Simulation summary

Within OFR2, ordered Ta3Se0.5S0.5 (space group #200) (remark: doubtful: the cell and its end members may not have kept one structure) is found to have a Ta3Se–Ta3S mixing energy (Pm-3n endmembers as reference) of 5.920 meV/atom.